Within r2SCAN molecular dynamics, the recoil ejection of NH4 from the surface of rearranged form of amorphous Si3N4 with NH2 and NH, then modified (added HCl: 5.2 per nm²) (kick along the outward normal to the group NH4 as a whole, which has no covalent bonds to the surface and whose N lies 1.01 Å below the highest atom, 1.16 nm² cell at 0 K, one trajectory after a recoil of 5.975 eV) (remark: a learned potential made the glass) is found to have a largest force drawing NH4 back toward the surface of 1.14 eV/Å, a vertical displacement of NH4 at maximum force of 1.48 Å, an angle of departure from the surface normal as the recoiling NH4 comes clear of 11 °, a lateral KE of the ejected NH4 as it comes clear of 0.11 eV, a kinetic energy of the NH4 group about its centre of mass as it comes free of 0.05 eV and a substrate kinetic energy as NH4 escapes from the surface of 0.11 eV.